Simulation summary

Task: estimate the r2SCAN-L result for a neutral tin vacancy defect (site 2 of 3) in ZrSn3S7Se (space group P3m1) (36-atom cell, from the pure elements) (remark: doubtful: it includes the strain energy of another functional's geometry).
Answer: formation energy 6.01 eV

Q: What does r2SCAN+rVV10 give for a neutral nitrogen vacancy defect (site 2 of 7) in gallium aluminum nitride Ga6AlN7 (space group Cm) (28-atom cell, from the pure elements)?
A: The formation energy is 4.31 eV.

Task: estimate the DFT-PBEsol result for a selenium atom occupying a bromine lattice site in cesium lithium iridium bromide Cs2LiIrBr6 (space group P-3m1) (1 in 18).
Answer: net spin moment of the cell 1 μB and largest spin moment on one atom 0.345 μB

Task: estimate the SOGGA11-X result for BeCd3S4 (space group P-43m).
Answer: theoretical widest gap near the Fermi level 4.603 eV and theoretical gap between filled and empty levels 4.603 eV

Task: estimate the hybrid DFT (HSE06) result for an indium atom occupying a gold lattice site (8-fold site) in intermetallic Zr4NbAu3 (space group P4/mmm) (1 in 12).
Answer: density of states within about 0.4 eV of the Fermi level 0.792 states/eV per atom

Q: What does HISS give for a (001) slab of intermetallic Mg5ZnGa6 (space group Immm) (6.3 Å film) (remark: doubtful: it includes the strain energy of another functional's geometry)?
A: The surface energy is 0.73 J/m².

Q: What does DFT-PBEsol give for a (10-10) slab of barium lanthanum selenide BaLa2Se3 (space group P-3m1) (15.0 Å film)?
A: The work function is 3.29 eV.

Q: What does hybrid DFT (HSE06) give for intermetallic TaRuRh2 (space group Cmcm)?
A: The density of states within about 0.4 eV of the Fermi level is 0.507 states/eV per atom and the energy of mixing from TaRh3 and TaRu3 in the P63/mmc structure is -34.56 meV/atom.